First-principles data

Task: estimate the r²SCAN result for an O atom (bonded to 2 Ga and 1 Zn at 1.83 to 1.95 Å) in amorphous Ga-Zn-O with Ga:Zn = 5:1 (defect-free, melt-quenched sample 7) (remark: such values missed their lab check; a learned potential made the glass).
Answer: ¹⁷O quadrupolar coupling constant C_Q 5.17 MHz and quadrupolar asymmetry 0.23

Task: estimate the transition-state theory on r2SCAN+rVV10 result for a single Pt adatom on 3% biaxially tensile-strained W(110) (remark: not checked against measurements).
Answer: hopping rate per path in the easiest direction at 25 °C 71 s⁻¹, hopping rate per path in the easiest direction at 100 °C 7100 s⁻¹, hopping rate per path in the easiest direction at 250 °C 1.3e+06 s⁻¹ and hopping rate per path in the easiest direction at 400 °C 2.5e+07 s⁻¹

Task: estimate the LAK on r2SCAN geometries result for C-doped cubic BN (F-43m) with 6.25% of the N sites substituted (5.3×10²¹ cm⁻³) (periodic charge-neutral doping, pristine r2SCAN lattice constants, SOC not included) (remark: not checked against measurements).
Answer: E$_{V}$ − E$_{F}$ (undoped host with the same number of holes in jellium) 0.511 eV

Task: estimate the rev-vdW-DF2//r2SCAN+rVV10 result for the ligand transfer F* + Hacac → acac* + HF, which hands acac to a top Ga atom (originally bonded to 3 N and 3 F) on GaN(0001), with three F for every four top Ga atoms (1.40 nm² cell) (remark: not checked against measurements; the polar slab has an unscreened field).
Answer: ΔE$_{ads}$ before reaction (negative if bound) -2.50 eV

Q: What does r²SCAN give for an isolated Ag atom dissolved in borosilicate glass (B/Si = 4/15) (q = 0 e, averaged over the simulation cells) (remark: the glass is a bond-switching model)?
A: The Bader net charge q$_{B}$ of Ag at the initial site of the migration path is 0.09 e, the total spin magnetic moment at the initial NEB endpoint is 1 μ_B, the nearest-neighbor distance of Ag in the initial state of migration is 3.26 Å and the E$_{strain}$(IS) of the amorphous host, migration is 0.01 eV.

Task: estimate the HSE06 result for a near-interfacial Ge DB with three back bonds to Si in a stack of SiO$_{2}$ on strain-relaxed (001) Si$_{0.75}$Ge$_{0.25}$ (0.5 Å into the Si0.75Ge0.25 from interface 2, total charge 0, reaction: Ge• + HF → Ge-F + H) (remark: one path at one site in one model; the released atom ends up bonded, not free; not checked against measurements).
Answer: ΔE‡ (forward) 1.32 eV

Q: What does r2SCAN+rVV10 give for ferroelectric orthorhombic Hf$_{0.5}$Zr$_{0.5}$O$_{2}$ (space group Pca21) with 1.56% of the anion sites occupied by S (stress-free, single Hf$_{16}$Zr$_{16}$O$_{63}$S special quasirandom structure, collective polarization reversal through the Pbcm intermediate with oxygen crossing the cation planes)?
A: The volume per cation at the transition state is 33.03 Å3 and the computed energy band gap (at the transition state) is 3.9 eV.

Task: estimate the r²SCAN result for nitrogen interstitial migration in Al$_{3}$Nb (I4/mmm, no. 139) (at the highest-energy saddle point for 3D diffusion, N coordinated by 3 Al and 1 Nb).
Answer: N Bader charge -2.24 e and nitrogen atomic volume V from Bader partitioning 13.3 Å3

Task: estimate the r²SCAN result for chlorine replacing carbon in β-SiC (N↑ − N↓ equivalent to 0 μB at q = +3 and 1 μB at q = +2) (remark: such barriers missed their lab check, and real ones can be far lower).
Answer: Marcus activation energy for electron capture by the defect in charge state +3 0.72 eV, E$_{b}$,p (classical, CC diagram, q = +2 before capture) 1.18 eV and ΔE$_{b}$ for h⁺ capture (Marcus), initial charge state +2 1.33 eV

Task: estimate the ωB97M-V/SMD//B3LYP-D4 result for F⁻-induced scission of the Ge-H bond of GeH(GeH$_{3}$)F-H (a Ge model cluster) in water (3 extra explicit H2O, [etchant] = 1 M, associative pathway) (remark: this method missed its lab check).
Answer: ΔG(separated reactants → intermediate adduct) at 25 °C 20.5 kJ mol⁻¹ and ΔG of the product complex vs. separated reactants (25 °C) 0.3 kJ mol⁻¹

Q: What does r²SCAN give for an As-vacancy defect close to the Al$_{2}$O$_{3}$-on-GaAs(001) interface (GaAs termination: Ga) (depth 1.7 Å into GaAs from interface 1 (top cation-terminated GaAs(001)/Al$_{2}$O$_{3}$ interface), bonded to 4 Ga) (remark: one site in one model; the defect moves or rebonds away from this site; includes a wider rearrangement of the stack; a lower state of another sort isn't counted; not converged with the cell's size; the same calculation in HSE06 missed its lab check)?
A: The thermodynamic charge-state transition energy (+1/-1) from the valence band top of GaAs is 0.65 eV.

Q: What does PBEsol on HSE06 geometries give for an interstitial lithium atom paired with silicon replacing hafnium in m-HfO$_{2}$ (charge 0, spin 1/2, about C1 symmetry, nucleus: O with 1 Li at 2.04 Å and 3 Hf at 2.10 to 2.15 Å, 2.87 Å from the atom with the most spin) (remark: this charge is never the stable one)?
A: The isotropic part of the ¹⁷O hyperfine tensor is -30.9 MHz, the anisotropic part b of the ¹⁷O hyperfine interaction (A∥ = a$_{iso}$ + 2b) is -5.09 MHz, the ¹⁷O quadrupole coupling constant is 1.06 MHz and the local spin population from Voronoi analysis is 0.045 electrons.

Q: What does HSE06 give for an C atom in an interstitial position near the boundary between nitrided SiO$_{2}$ and 4H-SiC polar faces (5.6 Å into the amorphous SiO2 from interface 2, the C face, (000-1), of 4H-SiC against nitrided SiO2, bonded to 2 O + 1 Si at charge +2, bonded to 1 O + 2 Si at charge -2) (remark: one site in one model; this method missed its lab check)?
A: The isotropic hyperfine constant a$_{iso}$ for C-13 on the atom carrying the most spin, charge state +1 is 170.4 MHz.

Q: What does HSE06 give for magnesium replacing germanium in α-quartz GeO$_{2}$ (spin magnetic moments of 4 and 3 μB in charge states +2 and +1, respectively, metastable in charge state +1) (remark: it has rearranged away from the named sites; the same atoms are lower as another defect; the spin is unsure; such values missed their lab check)?
A: The full width at half maximum of the emission band at 0 K for electron capture at charge +2 is 0.44 eV.

Q: What does optB86b-vdW on r2SCAN geometries give for vacancy-assisted silver migration in V$_{2}$N (P-31m, no. 162) (V-site substitutional–vacancy pair, vacancy also on the V site) (remark: the same calculation in r2SCAN missed its lab check)?
A: The activation energy of diffusion at a fixed vacancy concentration is 2.18 eV.

Task: estimate the PBEsol ΔSCF on r2SCAN+rVV10 geometries result for a surface Al atom (bonded to 3 N and F; 1.8 Å below the adsorbate-free surface's top heavy atom; one of 2 alike) beside intact adsorbed H2S on partially F-terminated AlN(0001) (three F to every four top Al atoms) (coverage 1.00 × 10¹⁴ cm⁻²) (remark: its lab check passed, but had no case like this; the slab has an unscreened polarization field; the slab's own field lowers the top's lines by roughly 0.55 eV against the substrate's; a bond of the surface opens).
Answer: Al 2p3/2 BE shift from the substrate signal 0.85 eV

Q: What does rev-vdW-DF2 give for OH adsorbed on Mo(110) with an I precoverage of 5.3 nm⁻² (lateral cell area: 1.12 nm²) (remark: the layer rearranges into a higher form than its reference, and a lower one may exist)?
A: The shortest O–Mo bond length between adsorbate and surface is 2.10 Å and the O–H bond length in the adsorbate is 0.97 Å.

Task: estimate the r2SCAN with HSE06 band edges result for selenium replacing oxygen in rhombohedral NbLiO$_{3}$ (R3c, no. 161) (remark: the host's gap is unsure).
Answer: (2+/4+) charge transition level above the VBM 2.36 eV, (2+/4+) charge transition level below the CBM 2.67 eV, (0/2+) charge transition level above the VBM 2.85 eV and (0/2+) charge transition level below the CBM 2.18 eV

Task: estimate the r2SCAN+rVV10 result for iridium replacing bismuth in rhombohedral Bi$_{2}$Se$_{3}$.
Answer: Bader charge of the Ir atom in charge state +1 0.37 e and Bader charge of the Ir atom in charge state 0 0.32 e

Task: estimate the PBE0-D3(BJ)//ωB97X-D3(BJ) result for the formation of Ir(PF$_{3}$)$_{4}$ and HCl from IrH(PF$_{3}$)$_{4}$ and a free Cl atom via gas-phase abstraction (remark: the same calculation in ωB97M-V missed its lab check on transition metals' reaction enthalpies; strong spin-orbit coupling is left out).
Answer: reaction enthalpy ΔH$_{r}$ (298 K) -87.9 kJ mol⁻¹

Task: estimate the HSE06 result for polar orthorhombic HfO$_{2}$ (space group Pca2_1) with 6.25% of the cations replaced by Sc and 3.12% by Mo (unstressed, disorder represented by a single Hf$_{29}$Sc$_{2}$MoO$_{64}$ quasirandom cell) (remark: not checked against measurements).
Answer: mean optical dielectric constant 4.50

Q: What does HSE06-D3(BJ)//r2SCAN+rVV10 give for the ligand transfer F* + HBr → Br* + HF, which hands Br to the added Zr atom (originally bonded to 6 F) on β-ZrF4(100) with one added ZrF4 unit (1.54 nm² cell) (remark: r2SCAN+rVV10 missed its lab check on barriers)?
A: The reaction barrier with respect to the adsorbed reactant is 0.44 eV, the transition state energy with respect to the separated reactants is -0.07 eV and the activation energy of the reverse reaction, measured from the adsorbed products is 0.24 eV.

Q: What does r2SCAN+rVV10 give for GaMe3 adsorbed on β-Si3N4(0001) with 6.0 Si-H and 6.0 NH per nm² (not dissociated, surface concentration 0.67E14 cm-2) (remark: not checked against measurements)?
A: The adsorbate binding energy E$_{b}$ (more negative = stronger binding) is -0.74 eV.

Task: estimate the HSE06-D3(BJ)//r2SCAN+rVV10 result for the etch step (*O)2SiF2 + HF(g) + H2O(g) → (*O)SiF3 + *OH + H2O(g) (HF breaking the Si-O back bond, with H2O as the proton's relay; once the site has reacted with 1 HF) on (10-10) α-quartz SiO$_{2}$ bearing 7.6 vicinal OH groups per nm² (1.31 nm² slab model).
Answer: computed pre-reaction bandgap of the thin slab with surface states 7.31 eV, E$_{HOMO}$ (slab, before reaction, vs. vacuum) -9.23 eV, lowest unoccupied orbital energy of the initial slab on the absolute vacuum scale -1.92 eV, computed gap between the highest occupied and lowest unoccupied levels of the thin slab, surface states included, after the step and loss of any gaseous product 7.14 eV, vacuum-aligned highest occupied level of the product slab, free of gaseous products -9.37 eV and lowest unoccupied eigenvalue of the reacted slab, referenced to the vacuum level, with no gas-phase products present -2.23 eV